supported Fe_6 cluster on NH2- and NH-covered β-Si3N4(10-10) (4.5 and 4.5 per nm², respectively), unreacted with the surface / r2SCAN+rVV10 (remark: this method missed its lab check; the flat form isn't level) / E(heaped or upright) − E(flat-lying) -2.85 eV